First-principles data

SZr [P4/nmm, no. 129]; r²SCAN; mass density: 5.68 g/cm^3; energy relative to the most stable decomposition products: 197 meV/atom; cohesive energy of the solid: 5.97 eV atom⁻¹; DOS at E$_{F}$: 0.67 per eV per atom
WC-type NNb [P-6m2, no. 187], neutral vacant N site (VN); r²SCAN; neutral vacancy formation energy E$_{f}$ for the highest-electronegativity element: 4.69 eV; change in net magnetic moment per vacancy: 0.00 Bohr magnetons
Mo$_{4}$W$_{5}$(110) [I4/mmm, no. 139], slab: large; r²SCAN; C adsorption energy (r2SCAN): 1.07 eV; O adsorption energy (r2SCAN): -1.95 eV; carbon adsorption energy minus oxygen adsorption energy with the r2SCAN meta-GGA functional: 3.02 eV
As$_{4}$K$_{2}$SiZn$_{3}$ [C222, no. 21]; HSE06; computed min. direct gap: 1.02 eV; computed band-gap energy (incl. SOC): 0.93 eV
β-NaFeO2-type MgN$_{2}$Si; DD-RSH-CAM; computed E$_{g}$ (DD-RSH-CAM): 6.47 eV [lab value: band gap 5.6 eV (X-ray emission and absorption)]
2-MnP4 [P-1]; r²SCAN; formation energy from the elements: -0.35 eV atom⁻¹
ordered ZnTe$_{0.8}$Se$_{0.2}$ [P3m1, no. 156]; HSE06; computed min. direct gap: 1.51 eV; computed band-gap energy (incl. SOC): 1.20 eV
AgO$_{8}$RuS$_{2}$(001) [C2/m, no. 12]; r²SCAN; ionization potential: 5.01 eV
Ca4Mg3H14 [P-62m], (20-21) surface; r²SCAN; surface energy: 0.70 J/m2
Si$_{4}$Th$_{2}$Zr$_{3}$(100) [P2$_{1}$/c, no. 14]; RPBE (remark: on (100), nearest to Th and Zr); dissociative adsorption barrier of gas-phase N$_{2}$ (RPBE): 0.03 eV
Ni3Cu4Zn [P4/mmm], (201) surface, no spin; r²SCAN; surface energy: 1.75 J/m2
Hf$_{2}$NZn [P6$_{3}$/mmc, no. 194]; r²SCAN; bulk elastic modulus: 154 GPa
V3C2 [Cmcm], interstitial O; r²SCAN; M$_{tot}$(host cell + one O atom) − M$_{tot}$(host cell): 0.00 Bohr magnetons
ordered GeTe$_{0.75}$S$_{0.25}$(111) [P2/c, no. 13]; r2SCAN+rVV10; surface energy: 0.38 J/m2
zincblende AlAs [F-43m, no. 216]; HSE06 with spin-orbit coupling where it matters, averaged at 300 K, over all directions; average effective mass of holes with the HSE06 hybrid functional: 0.56 mₑ
RbBiZnTe3 [Cmcm], (011) surface; r2SCAN+rVV10; surface energy: 0.37 J/m2
O$_{7}$P$_{2}$RbY [P2$_{1}$/c, no. 14]; r²SCAN; net magnetization: 0.00 Bohr magnetons per atom
LaMg$_{3}$Mn$_{2}$O$_{8}$(010) [Amm2, no. 38]; r²SCAN; ionization potential: 5.07 eV
Ag2MgSiS4 [I-42m], (001) surface; r²SCAN (remark: may be polar); surface energy: 1.19 J/m2
ordered Ag$_{2}$Te$_{0.5}$S$_{2.5}$ [Cm, no. 8]; HSE06; computed electronic band gap: 1.27 eV
S$_{2}$Sc$_{3}$Se$_{2}$ [C2/m, no. 12]; r2SCAN+rVV10; average volume per atom: 21.0 Å3/atom
GeO$_{6}$Si$_{2}$ [C2/c, no. 15]; HSE06; net magnetization: 0.00 Bohr magnetons per atom
FeSc$_{2}$Tc$_{3}$ [P6$_{3}$/mmc, no. 194]; r²SCAN; net magnetization: 0.00 Bohr magnetons per atom
BCa$_{18}$Ga$_{17}$S$_{27}$Se$_{18}$ [P3m1, no. 156]; HSE06; computed band-gap energy (incl. SOC): 1.80 eV